Simulation summary

Q: What does B2GP-PLYP-D3(BJ)//ωB97X-D3(BJ) give for the gas-phase dissociative ionization e⁻ + Co(MeCp)(chd) → Co(MeCp) + chd⁺ + 2 e⁻ (chd: 1,3-cyclohexadiene) (remark: not checked against measurements; the double hybrid and the other functionals disagree)?
A: The thermochemical reaction threshold ΔE(0 K) is 11.68 eV.

Task: estimate the DFT-HSE06 result for an yttrium–carbon defect pair (Y_Al–C_O) in corundum (Al2O3) (charge +1, spin 1/2, about C1 symmetry, nucleus: Al with 6 O at 1.84 to 1.97 Å, 2.88 Å from the atom with the most spin) (remark: a lower, rearranged state exists).
Answer: ²⁷Al nuclear quadrupole coupling constant (NQCC) 4.36 MHz, EFG asymmetry parameter η 0.76, N↑ − N↓ in the atom's Voronoi cell 0.006 electrons, s contribution to the site's PAW-sphere spin magnetisation 0.002 electrons, p-orbital spin population in the atom's PAW sphere 0.003 electrons and N_d↑ − N_d↓ in the atom's PAW sphere 0.001 electrons

Q: What does r²SCAN ΔSCF give for an added Si atom (bonded to 4 O at 1.60 to 1.68 Å; 3.0 Å into the amorphous HfO2 from the electrode's outer plane) at Si on Hf's site (3.0 Å into the amorphous HfO2 from the electrode's outer plane) in a stack of amorphous HfO2 sandwiched between TaN(001) electrodes with 4.8 additional O atoms/nm² (remark: atoms' shifts narrowly missed their lab check; one small model of the interface; the stack has a lower, rebuilt form; includes a wider rearrangement of the stack; the oxide's binding energies are probably too high)?
A: The Si 2p XPS peak position in binding energy (E_F = 0, calibrated to one measured peak) is 103.01 eV.

Q: What does PBE0-D3(BJ) on r²SCAN+rVV10 geometries give for the reaction As-As + HCl → As-Cl + H-As of one molecule with one As-As bond in a-As2Se3 (at one 2.5 Å bond picked as typical, with the attacked As bonded to 2 Se and 1 As, and the leaving As to 2 Se and 1 As at angles of 89° and 101° to the bond) (remark: the same calculation in r2SCAN+rVV10 missed its lab check on reaction energies; a learned potential made the glass)?
A: The reaction energy ΔE referenced to the isolated molecule and the bare glass, negative if favorable is 0.27 eV.

Task: estimate the PBEsol (partly with r²SCAN force constants) + T-matrix and Boltzmann transport result for a substitutional lead impurity at the silicon site in β-Si3N4 (neutral, 1e20 defects/cm³) (remark: the same calculation in r2SCAN missed its lab check; this method makes the pure crystal's conductivity far too high).
Answer: average rate of phonon scattering by defects at 2 THz 69 ns⁻¹, average rate of phonon scattering by defects at 3 THz 600 ns⁻¹, average rate of phonon scattering by defects at 4 THz 190 ns⁻¹, average rate of phonon scattering by defects at 6 THz 150 ns⁻¹, average rate of phonon scattering by defects at 8 THz 160 ns⁻¹ and average rate of phonon scattering by defects at 12 THz 130 ns⁻¹

Q: What does DFT-PBEsol give for polar orthorhombic HfO2 (space group Pca2_1) with 12.5% of the cations replaced by Y and 6.25% by Mo (stress-free, one quasi-random Hf26Y4Mo2O64 cell, uniform polarization reversal through the tetragonal structure) (remark: not checked against measurements)?
A: The energy difference between the reversed and initial states at fixed dopant positions is 1.0 meV per formula unit and the spontaneous polarisation along c, taken as half the switched charge is 49.1 μC cm⁻².

Task: estimate the transition-state theory on HSE06-D3(BJ)//r²SCAN+rVV10 with a CCSD(T) cluster correction result for the etch step (*O)3SiCl + HCl(g) + H2O(g) → (*O)2SiCl2 + *OH + H2O(g) (HCl breaking the Si-O back bond, with H2O as the proton's relay) on chlorine-covered α-cristobalite SiO2(101) at 4.9 Cl atoms/nm² (1.63 nm² cell) (remark: r2SCAN+rVV10 missed its lab check on barriers; the products lie above the transition state).
Answer: log10 of the elementary-step rate constant in s⁻¹ from the adsorbed state at T = 25 °C -19.1, log10 of the elementary-step rate constant in s⁻¹ from the adsorbed state at T = 250 °C -6.4 and log10 of the elementary-step rate constant in s⁻¹ from the adsorbed state at T = 600 °C 0.4

Q: What does ωB97X-D3(BJ) give for the gas-phase formation of HfH4 and HCl from HfH3Cl and H2 by protonolysis?
A: The Hf-H bond length in the first product (bond formed by the reaction) is 1.85 angstrom, the Hf–H Mayer bond order in the first product (new bond) is 0.96, the q_Hirshfeld(Hf) in product 1 is 0.76 e, the length of the new hydrogen–chlorine bond in the second reaction product is 1.28 angstrom and the H–Cl Mayer bond order in the second product (new bond) is 0.99.

Q: What does r²SCAN + Landauer transport give for substitutional Mo on Ru sites at the Σ3 (111)[1-10] STGB in CsCl-structured RuAl (1.62 solute atoms per nm²) (remark: this method missed its lab check on pure metals' clean boundaries; may not be converged)?
A: The impurity-induced excess boundary resistance (resistance × area) is 0.13 fΩ m², the specific resistance (resistance × area) is 1.64 fΩ m², the 1 − T̄ (T̄ = mean electron transmission probability) is 69.5 % and the area-normalised Landauer conductance, G/A is 0.4243 ×10¹⁵ S/m².

Task: estimate the RPBE//rev-vdW-DF2 result for the reaction SiCl2N(CH3)2* → SiClN(CH3)2* + Cl* on Co/Si-terminated CoSi2(110) (remark: not checked against measurements).
Answer: reaction energy for separately adsorbed reactants and products 0.21 eV

Q: What does rev-vdW-DF2 give for CH2CN adsorbed on Al/Co-terminated CoAl(110) precovered with 14.3 Al per nm² (0.91 nm² cell)?
A: The shortest adsorbate-to-substrate C–Al bond distance is 2.15 angstrom, the shortest adsorbate-to-substrate N–Al bond distance is 1.99 angstrom, the d_C–H of the adsorbed species is 1.10 angstrom, the d_C–C of the adsorbed species is 1.39 angstrom and the d_C–N of the adsorbed species is 1.18 angstrom.

Q: What does HSE06 on r²SCAN geometries give for a Zn atom (bonded to 3 O; to 4 O without the defect; 2.43 Å from the defect) at an O vacancy holding two H (charge +2; as one H on metal and a hydroxyl; the missing O was bonded to 4 Zn; nearest metals Zn at 1.9 Å, Zn at 2.0 Å, Zn at 2.4 Å, Zn at 2.7 Å and Zn at 3.5 Å) in amorphous Ga-Zn oxide (Ga:Zn = 1:5) (remark: such values missed their lab check; a learned potential made the glass)?
A: The ⁶⁷Zn NMR quadrupolar coupling parameter C_Q is 46.4 MHz.

Task: estimate the ωB97X-D3(BJ) result for the pre-reactive complex for gas-phase ligand exchange between WH2Br3 and SiH4 to form WH3Br2 and SiH3Br (doublet).
Answer: Si-Br internuclear distance for the bond formed in going from reactants to products 3.27 angstrom and silicon-bromine bond order from Mayer analysis for the bond that the reaction forms 0.07

Q: What does DFT-r2SCAN give for an O atom (bonded to 3 Ga; 3.12 Å from the defect) at interstitial H (charge +1; as a hydroxyl; nearest metals Ga at 2.4 Å, In at 2.6 Å, In at 2.6 Å, In at 2.7 Å and In at 2.9 Å) in amorphous In-Ga oxide (In:Ga = 1:1) (remark: not checked against measurements; a learned potential made the glass; without the cell's charged background, about 0.2 eV higher per unit of positive charge; with the core hole its sign may differ)?
A: The initial-state contribution to the O 1s binding energy shift from the average over O atoms in the defect-free film is 0.23 eV and the initial-state O 1s core-level binding energy shift relative to the same atom in the defect-free structure is 0.11 eV.

Q: What does HSE06 + one-dimensional multiphonon theory give for a substitutional gallium impurity at the zirconium site in monoclinic ZrO2 [#14] (net spin 1 μB at charge 0 and 0 μB at charge -1) (remark: the same atoms are lower as another defect; the host also self-traps holes; from an extrapolated curve; near or past the s-wave limit, so it only shows fast capture; such values missed their lab check badly, and real capture can be far faster)?
A: The hole-capture cross section of the -1 charge state at 300 K, direct multiphonon process is 4.5e-13 cm², the hole-capture cross section of the -1 charge state at 150 K, direct multiphonon process is 8.7e-13 cm², the hole-capture cross section of the -1 charge state at 450 K, direct multiphonon process is 3.1e-13 cm², the direct multiphonon rate coefficient for hole capture at T = 300 K into the defect with initial charge q = -1 is 2.9e-06 cm³/s and the local Arrhenius activation energy of the cross-section for capturing a hole at charge -1, near 300 K is -0.02 eV.

Q: What does r²SCAN+rVV10 give for the reaction Ni(CO)4 → Ni(CO)3* + CO* (dissociative adsorption) on Al(111) clean surface (1.10 nm² cell) (remark: not checked against measurements)?
A: The reactant adsorption energy (negative if bound) is -0.49 eV, the E(product) − E(separated reactants) is -0.83 eV and the ΔE_rxn from the separated reactants to the product, at the most favourable site found is -0.90 eV.

Task: estimate the r²SCAN+rVV10//rev-vdW-DF2 result for the decomposition of surface-bound Rh(CH2CHCH2) to surface-bound Rh(CH2CHCH) and hydrogen adatom on Rh(100) (remark: this method puts whole depositions too far uphill).
Answer: reaction energy for separately adsorbed reactants and products -0.18 eV

Q: What does PBEsol ΔSCF on r²SCAN geometries give for an O atom (bonded to 2 Ti at 1.92 to 1.94 Å and 1 Hf at 2.10 Å; bonded to the added Ti; 2.0 Å into the monoclinic HfO2(010) from the electrode's outer plane) at Ti on Hf's site (2.9 Å into the monoclinic HfO2(010) from the electrode's outer plane) in a stack of MIM structure with a monoclinic HfO2(010) dielectric, TiN(001) electrodes and 7.5 × 10¹⁴ cm⁻² of excess O (remark: atoms' shifts narrowly missed their lab check; one small model of the interface; the shift's zero is unsure by a few tenths of an eV)?
A: The O 1s core-level binding-energy shift ΔE_B from the mean peak position 3 to 5.5 Å from the metal in monoclinic HfO2(010) with the defect absent is -0.58 eV, the initial-state contribution to the O 1s core-level shift relative to the average line 3 to 5.5 Å from the metal in defect-free monoclinic HfO2(010) is 0.08 eV and the final-state term of ΔE_B(O 1s) relative to the mean E_B at 3–5.5 Å from the metal in defect-free monoclinic HfO2(010) is -0.66 eV.

Q: What does DFT-r2SCAN give for tetragonal Zr-Al compound ZrAl3 [#139] (D023 structure, in shear on (010) along [100], other stresses relaxed)?
A: The bond distance r_Zr–Al (bond with the largest elongation, shear strain 17.5%) is 3.148 angstrom, the bond distance r_Zr–Al (bond with the largest elongation, shear strain 21%) is 3.224 angstrom, the bond distance r_Zr–Al (bond with the largest elongation, shear strain 24.5%) is 3.304 angstrom, the bond distance r_Zr–Al (bond with the largest elongation, shear strain 28%) is 3.387 angstrom, the bond distance r_Zr–Al (bond with the largest elongation, shear strain 29.8%) is 3.430 angstrom and the bond distance r_Zr–Al (bond with the largest elongation, shear strain 31.5%) is 3.482 angstrom.

Q: What does DFT-r2SCAN give for chlorine interstitial migration in tetragonal Ti-Al compound TiAl [#123] (at the highest saddle for diffusion in three dimensions, Cl next to 3 Al and 3 Ti, host Al/Ti displaced off the lattice sites) (remark: run without spin, though r2SCAN would give the crystal moments)?
A: The nearest Cl–Al separation is 2.11 angstrom, the nearest Cl–Ti separation is 2.14 angstrom, the Cl offset from the closest perfect-lattice Al position (a vacancy) is 1.42 angstrom, the Cl displacement from the center of the nearest Ti vacancy is 1.4 angstrom and the chlorine hopping distance is 1.77 angstrom.

Q: What does LAK on r²SCAN geometries give for a Ga atom (bonded to 4 O; 3.25 Å from the defect) at an O vacancy holding two H (charge 0; as two H on metals; the missing O was bonded to 2 In and 2 Zn; nearest metals Zn at 1.8 Å, In at 2.2 Å, In at 2.4 Å, Zn at 2.6 Å and Ga at 3.3 Å) in amorphous In-Ga-Zn oxide (In:Ga:Zn = 1:1:2) (remark: such values missed their lab check; a learned potential made the glass)?
A: The C_Q(⁷¹Ga) is 15.1 MHz.

Q: What does HSE06 at r²SCAN's lattice give for a fluorine–sulfur defect pair (F_i–S_N) in gallium nitride GaN (charge 0, Cs symmetry, local vibrational mode: the 3rd highest of 7, mostly of atoms other than the defect's F, in a phonon gap) (remark: its lab check passed, but had no case like this)?
A: The harmonic frequency ω is 519 cm⁻¹.

Task: estimate the DFT-PBEsol result for the band of the C-C stretch of CH3 bonded to C (mixed with the N-C stretch of CH2 bonded to C and N; the lower in wavenumber of 2 such; one mode per cell) at the reacting site after the step O-H* + Hf(NEtMe)4 → O-Hf(NEtMe)3* + HNEtMe on Si(100)-(2×1) with 0.5 ML OH and 0.5 ML H (one of each on every dimer, OH all on one side of the row) (1.2 nm² cell) (remark: not checked against measurements; the product may have lower forms; rough, from few k-points).
Answer: integrated IR absorption intensity per cell, summed over both in-plane polarisations 72 km/mol

Task: estimate the HISS result for interstitial H near SiO2 on Si-strained Si0.75Ge0.25(110) (9.4 Å into the Si0.75Ge0.25 from interface 2, bonded to 1 Ge + 1 Si at charge +1, bonded to 1 Si at charge -1, Fermi level at the VBM of Si0.75Ge0.25, against H2 molecules) (remark: one site in one model; its depth differs with its charge; not checked against measurements).
Answer: defect formation energy in charge state -1 2.49 eV

Task: estimate the DFT-HSE06 result for a missing O atom with added F near the Al2O3-on-As-terminated-In0.5Ga0.5As(001) interface (5.2 Å into the amorphous Al2O3 from interface 1, the upper As-terminated (001) face of In0.5Ga0.5As against Al2O3) (remark: one site in one model; a lower structure may be missing; not checked against measurements).
Answer: binding energy relative to an isolated F atom (positive if bound) with the Fermi level at the valence band maximum of In0.5Ga0.5As 5.74 eV, binding energy relative to an isolated F atom with the Fermi level at midgap of In0.5Ga0.5As (positive = bound) 6.00 eV and binding energy relative to an isolated F atom with the Fermi level at the conduction band minimum of In0.5Ga0.5As (positive = bound) 6.26 eV

Q: What does LAK on r²SCAN geometries give for an O atom (bonded to 3 In and 1 Ga; 2.79 Å from the defect) at an O vacancy holding two H (charge +2; as one H on metal and a hydroxyl; the missing O was bonded to 2 In and 1 Ga; nearest metals In at 2.0 Å, In at 2.1 Å, Ga at 2.8 Å, Ga at 3.0 Å and Ga at 3.4 Å) in amorphous In-Ga-Zn oxide (In:Ga:Zn = 3:2:1) (remark: such values missed their lab check; a learned potential made the glass)?
A: The ¹⁷O C_Q is -1.48 MHz.

Q: What does DFT-PBEsol give for substitutional Cl on an Mo site at the coincidence interface between tetragonal MoSi2(110) and TiN(001) (one solute atom per 1.06 nm², matched at 6:12 surface cells, rotated by 1.7°, TiN strained by 2.7% and -3.8%) (remark: not checked against measurements; an idealized interface, with no sites tried inside the TiN; the solute relaxes over 1 Å off that site)?
A: The solute segregation energy to the energetically preferred site from a substitutional site in bulk MoSi2 (negative if bound) is -4.22 eV.

Task: estimate the HSE06 on r²SCAN geometries result for an In atom (bonded to 5 O; 3.96 Å from the defect) at an O vacancy with one H 3.9 Å away (charge -1; as H on metal; the missing O was bonded to 2 Ga and 1 Zn; the metals nearest to the vacant site are Ga at 1.3 Å, Ga at 2.1 Å, In at 2.1 Å, Ga at 3.3 Å and Ga at 3.4 Å) in amorphous oxide with a metal composition of In:Ga:Zn = 1:2:1 (remark: such values missed their lab check, which had only other elements; a learned potential made the glass; metals trap two of the electrons, and in HSE06 such forms are almost never as stable as charge +1).
Answer: ¹¹⁵In NQCC (C_Q) 307 MHz

Q: What does ωB97M-V//ωB97X-D3(BJ) give for the gas-phase dissociation PtCl2(tmeda)⁺ → PtCl2 + tmeda⁺ (tmeda: tetramethylethylenediamine) (remark: not checked against measurements)?
A: The energy change on dissociation at 0 K is 2.89 eV.

Q: What does HISS + transition-state theory with r²SCAN prefactors give for O vacancy in a-In2O3 (180-atom sample no. 6) (remark: a learned potential made the glass; not checked against measurements; corrected for the glass's own relaxation)?
A: The log10 of the pre-exponential factor of the diffusion coefficient in cm²/s, q = +2, from 100 to 400 °C is -1.0.

Task: estimate the ωB97X-D3(BJ) result for gaseous Co(CO)(NO)(PMe3)⁺ (doublet, cation of: carbonyl(nitrosyl)(trimethylphosphine)cobalt).
Answer: Co partial atomic charge (Hirshfeld) 0.22 e, carbonyl ligand Hirshfeld charge q(CO) 0.17 e, net Hirshfeld charge of the nitrosyl ligand 0.14 e, Hirshfeld charge of the P(CH3)3 ligand 0.47 e, Hirshfeld ρ_s(Co) 1.78 and spin population (Hirshfeld) of coordinated CO 0.01

Task: estimate the LAK with a full core hole on r²SCAN geometries result for an O atom (neighbours Zn at 1.88 Å (which has 3 O), In at 2.04 Å (6 O), In at 2.13 Å (5 O)) in amorphous In-Zn oxide (In:Zn = 2:1) (defect-free, quenched sample 6, 1 eV broadening, energy scale calibrated to ZnO's measured peak) (remark: not checked against measurements; a learned potential made the glass).
Answer: cross section at the 1st of 3 maxima in the O K-edge NEXAFS spectrum 1.03 Mb, O K-edge XANES peak height (absolute cross section, 2nd of 3 peaks) 0.62 Mb and absolute height of the 3rd of 3 oxygen K-edge absorption peaks 0.61 Mb